DFT results

r2SCAN run on hexagonal W2Fe3Si [P63/mmc, #194] finished: on-site magnetic moment m_W = 0.09 μB, on-site magnetic moment m_Fe = 2.45 μB, on-site magnetic moment m_Si = -0.07 μB
r2SCAN+rVV10 run on monoclinic Cs2Cd2SnTe4 [C2/m, #12] finished: E above hull = 19 meV atom⁻¹, cohesion energy = 2.76 eV per atom, theoretical density = 5.49 g/cm³, SOC-corrected formation energy = -0.781 eV per atom
r2SCAN+rVV10 shifted to the HSE06 gap run on C10H10F6O [P-1] finished: RI at 589 nm (11° from the c axis) = 1.52, refractive index at 589 nm for light polarized at 30° to b = 1.58, refractive index n at 41° from [100] (λ = 589 nm) = 1.64
r2SCAN run on monoclinic Y2PdAu [P21/m, #11] finished: Y 4d orbital occupancy per atom = 2.0, yttrium 4d band centre (filled states only, Fermi level at zero) = -2.30 eV, Pd 4d orbital occupancy per atom = 9.3, palladium 4d band centre (filled states only, Fermi level at zero) = -3.28 eV, Au 5d orbital occupancy per atom = 9.5, gold 5d band centre (filled states only, Fermi level at zero) = -5.38 eV
HSE06 run on Na3Co2SbO6 [C2/m] finished: computed VBM–CBM gap = 2.99 eV
r2SCAN run on La6Ni3Zn [P21/m] finished: Zn 3d orbital occupancy per atom = 9.9, zinc 3d band centre (filled states only, Fermi level at zero) = -7.32 eV
r2SCAN run on orthorhombic Mg2Ni2Al [Immm, #71] finished: V/N = 15.1 A^3/atom
r2SCAN run on orthorhombic VFe2B4 [Immm, #71] finished: maximum spin moment within an atomic sphere = 2.15 μB
r2SCAN run on BaMg2Zn [R3m] finished: formation enthalpy = -0.08 eV per atom
r2SCAN run on triclinic KLiSeO3·2H2O [P1, #1] finished: effective mass of holes in the a direction = 1.8 m_e, effective mass of holes at an angle of 10° to [01−1] = 27 m_e
HSE06 run on monoclinic K2NaUTe4 [P2/m, #10] finished: computed smallest direct band-gap energy Eg,dir = 1.06 eV
r2SCAN run on tetragonal Y2Pd3PtGe4 [P-4m2, #115] finished: average net Bader charge per Y atom = 1.80 e, average net Bader charge per Pd atom = -0.85 e, average net Bader charge per Pt atom = -1.07 e, average net Bader charge per Ge atom = 0.01 e